DFT results

LiMgPdSn-type MnFeCoSi by DFT (r2SCAN) -> mass that the first step takes up as F2 2.4 %
Fe2MnSi (Fm-3m) by DFT (r2SCAN) -> mass that the first step takes up as F2 4.9 %